Calculated properties

[HISS] monoclinic hafnium oxide, substitutional ruthenium on the hafnium site, spin magnetic moments of 1 and 0 μB in charge states -3 and -4, respectively, metastable in charge state -3 (remark: one charge is never the lowest (negative U); a lower electronic state was found; the carrier changes its orbital on the way; one vibration describes it poorly; such barriers missed their lab check, and real ones can be far lower): ΔEb for electron capture, q = -3 (classical, from potential energy curves along the configuration coordinate) = 0.33 eV, Marcus barrier for conduction-band electron capture by the -3 charge state = 0.14 eV